Calculated properties

According to rVV10, a neutral Se vacancy (site 4 of 8) in Ta3WSe8 in Cm (36-atom cell, from the pure elements) has a formation energy of 2.25 eV.
At the vdW-DF3-opt2 level, Se substituting for O in spinel ZnGa2O4 in Fd-3m (1 in 16) shows a computed widest gap near the Fermi level of 0.985 eV and a computed gap between filled and empty levels of 0.985 eV.
According to DFT-r2SCAN, monoclinic Y₆BSe₃S₂ in C2/m, no. 12 has a formation energy of -1.97 eV/atom.
At the DFT-PBEsol level, tetragonal strontium titanium ruthenium oxide Sr₂TiRuO₆ in P4/mmm, no. 123 shows a density of states within about 0.4 eV of the Fermi level of 0.357 states/eV per atom.
According to AM05, a neutral Sc-on-Hf antisite in ScHfPtPd in F-43m (32-atom cell, from the pure elements) (remark: doubtful: it includes the strain energy of another functional's geometry) has a formation energy of -0.59 eV.
According to TASK, rhombohedral francium rubidium silver arsenide FrRb₂Ag₃As₂ in R3̄m, no. 166 has a computed widest gap near the Fermi level of 2.130 eV and a computed gap between filled and empty levels of 2.130 eV.
At the DFT-PBEsol level, monoclinic lanthanum yttrium arsenide LaY₅As₆(0 1 0) surface in C2/m, no. 12 (t_film = 12.3 Å) shows a surface energy of 1.48 J/m2.
According to DFT (LDA), rhombohedral barium gold phosphide Ba₂AuP(112̄0) surface in R3m, no. 160 (t_film = 6.8 Å) has an ionization potential of 3.27 eV.
At the DFT-HSE06 level, the (110) surface of BeCN2 in I-42d (10.9 Å film) shows an electron affinity of 1.60 eV.
At the DFT-r2SCAN level, tetragonal intermetallic Ba₂Zn(1 1 0) surface in I4/mmm, no. 139 (t_film = 11.5 Å) shows a surface energy of 0.40 J/m2.
According to PET-OMAD-S (machine-learned potential), monoclinic Pt₃SSe₃Te₂(0 1 0) surface in Cm, no. 8 (t_film = 5.8 Å) (remark: doubtful: the cell's symmetry or starting geometry may have kept it from a lower structure) has a surface energy of 0.88 J/m2.
According to SOGGA, a (112̄0) thin film of HgGeS (thickness ≈ 9 Å, Sn substituted for the outermost Ge) has an electron affinity of 3.96 eV.